the reaction Al(CH3)3* → Al(CH3)2* + CH3* on Al/Ir-terminated IrAl(110) precovered with 7.8 CH3 per nm², 1.02 nm² cell by RPBE//rev-vdW-DF2 (remark: the surface itself rearranges; the layer rearranges into a higher form than its reference, and a lower one may exist; the clean surface was searched harder than the layer; getting through the layer probably has a higher barrier; no saddle was found on the path; it binds differently on the clean surface; the clean surface's value is doubtful) → ΔE_max of the proposed path (covered − clean surface, gas-phase reference) 4.03 eV